Calculated properties

| Formula | Space group | Method | Average volume per atom [A^3/atom] |
|---|---|---|---|
| Y8FeGa2 | C2/m, #12 | MACE-MPA-0 (machine-learned potential) | 26.2 |